| Crystal | Space group | System | Theory | Result | experiment |
|---|---|---|---|---|---|
| 3R-NbS2 | R3m | +1.5% shear strain between [11-20] and [1-100] | GFN1-xTB (tight binding) | lowest ω_opt(Γ) (< 0 if imaginary) 153.8 cm-1 | - |
| rhombohedral NaSbSe2 | R-3m, No. 166 | -0.75% (11-20) biaxial strain | PET-OMat-S (machine-learned potential) | lowest ω_opt(Γ) (< 0 if imaginary) 59.93 cm-1 | - |
| hexagonal ZnS | - | sheared by +0.75% between the [0001] and [1-100] axes | SG4 | lowest ω_opt(Γ) (< 0 if imaginary) 65.33 cm-1; mean clamped-ion dielectric constant 5.955; orientationally averaged refractive index in the long-wavelength limit 2.440 | unstrained ZnS (phase not stated): electronic permittivity 5; unstrained ZnS (sphalerite, F-43m): refractive index 2.37 (at 589 nm) |
| hexagonal beryllium oxide (BeO) | P63/m, No. 176 | at p = 3 GPa | r2SCAN | lowest ω_opt(Γ) (< 0 if imaginary) 243.1 cm-1; average κ_L at 300 K 82.40 W m⁻¹ K⁻¹; κ_ph(300 K) perpendicular to the c axis 54.24 W m⁻¹ K⁻¹; lattice thermal conductivity κ_L along c at 300 K 138.7 W m⁻¹ K⁻¹; average lattice thermal conductivity of the isotopically pure crystal at 300 K 82.62 W m⁻¹ K⁻¹ | BeO (P63mc) at ambient pressure: thermal conductivity 250 W/(m K) (substrate), thermal conductivity 220 W/(m K); BeO (bromellite, P63mc) at ambient pressure: thermal conductivity 370 W/(m K) (in the basal plane) |
| h-BN | - | sheared by +4.5% between the [1-100] and [0001] axes | GFN1-xTB (tight binding) | lowest ω_opt(Γ) (< 0 if imaginary) 10.86 cm-1 | - |
| SnGe7Si4 | P1 | -0.8% biaxial strain in the (001) plane | MACE-MPA-0 (machine-learned potential) | lowest ω_opt(Γ) (< 0 if imaginary) 71.62 cm-1 | - |
| B4 MgO | - | - | PBEsol | lowest ω_opt(Γ) (< 0 if imaginary) 190.6 cm-1; mean clamped-ion dielectric constant 3.064; orientationally averaged refractive index in the long-wavelength limit 1.750; Δn (n_e − n_o) 0.031 | MgO (cubic, Fm-3m): electronic permittivity 2.964; MgO (fcc, Fm-3m): refractive index 1.736 (at 589 nm) |
| post-perovskite MgGeO3 | - | +2% (010) biaxial strain | PBEsol | lowest ω_opt(Γ) (< 0 if imaginary) 104.4 cm-1; mean clamped-ion dielectric constant 4.141; orientationally averaged refractive index in the long-wavelength limit 2.035 | unstrained MgGeO3 (phase not stated): refractive index 1.759 (at 589 nm, greatest principal value) |
| HfSn2Te6 | P-3m1 | +1% biaxial strain in the (0001) plane | r²SCAN+D3(BJ) | lowest ω_opt(Γ) (< 0 if imaginary) 14.56 cm-1 | - |
| Na4AuHCl2 | P2/m | - | HSE06 | lowest ω_opt(Γ) (< 0 if imaginary) -61.68 cm-1 | - |
| orthorhombic Mg2ZnCdPt2O8 | Imm2, No. 44 | - | HSE06 | lowest ω_opt(Γ) (< 0 if imaginary) 115.3 cm-1 | - |
| orthorhombic TaNbCN | Imm2, No. 44 | - | MACE-MPA-0 (machine-learned potential) | lowest ω_opt(Γ) (< 0 if imaginary) 122.9 cm-1 | - |
| monoclinic In4HgSeTe2 | P2/m, No. 10 | at p = 2 GPa | PET-MAD-S 1.6 (machine-learned potential) | lowest ω_opt(Γ) (< 0 if imaginary) 36.50 cm-1 | - |
| Ti2Pt2GeSi | R3m | - | SevenNet-l3i5 (machine-learned potential) | lowest ω_opt(Γ) (< 0 if imaginary) 43.81 cm-1 | - |
| GeBi2Te4 | R-3m | on the lattice of SnBi2Te4 | LDA | lowest ω_opt(Γ) (< 0 if imaginary) 16.36 cm-1 | - |
| cubic barium magnesium oxide (Ba3MgO) | Pm-3m, No. 221 | -1% (001) biaxial strain | LDA | lowest ω_opt(Γ) (< 0 if imaginary) 40.86 cm-1 | - |
| orthorhombic Be4ZrTi intermetallic | Immm, No. 71 | - | PBEsol | lowest ω_opt(Γ) (< 0 if imaginary) 87.29 cm-1 | - |
| MnAl5 | P-62m | +0.5% biaxial strain in the (0001) plane | PET-OMat-S (machine-learned potential) | lowest ω_opt(Γ) (< 0 if imaginary) 118.8 cm-1 | - |
| orthorhombic InAl4NAs4 | Imm2, No. 44 | - | r2SCAN | lowest ω_opt(Γ) (< 0 if imaginary) 50.86 cm-1 | - |
| Mg2NBr | R-3m | - | PET-OMat-S+D3(BJ) (machine-learned potential) | lowest ω_opt(Γ) (< 0 if imaginary) 84.26 cm-1; average κ_L at 300 K 8.153 W m⁻¹ K⁻¹; κ_ph(300 K) perpendicular to the c axis 9.723 W m⁻¹ K⁻¹; lattice thermal conductivity κ_L along c at 300 K 5.011 W m⁻¹ K⁻¹; average lattice thermal conductivity of the isotopically pure crystal at 300 K 8.350 W m⁻¹ K⁻¹ | - |
| tetragonal sodium barium strontium phosphide (Na2BaSrP2) | P-4m2, No. 115 | - | PBEsol | lowest ω_opt(Γ) (< 0 if imaginary) 69.43 cm-1; mean clamped-ion dielectric constant 6.429; orientationally averaged refractive index in the long-wavelength limit 2.536 | - |
| trigonal rubidium lithium tin chloride (RbLiSnCl6) | P312, No. 149 | +0.8% (0001) biaxial strain | PET-OMat-S+D3(BJ) (machine-learned potential) | lowest ω_opt(Γ) (< 0 if imaginary) 44.69 cm-1 | - |
| tetragonal cesium nitride (CsN3) | P4/mmm, No. 123 | - | PBEsol | lowest ω_opt(Γ) (< 0 if imaginary) 92.97 cm-1; mean clamped-ion dielectric constant 2.718; orientationally averaged refractive index in the long-wavelength limit 1.649; Δn (n_e − n_o) 0.402 | - |
| orthorhombic Nb2Ru5Ir intermetallic | Amm2, No. 38 | - | PET-MAD-S 1.6 (machine-learned potential) | lowest ω_opt(Γ) (< 0 if imaginary) 81.82 cm-1 | - |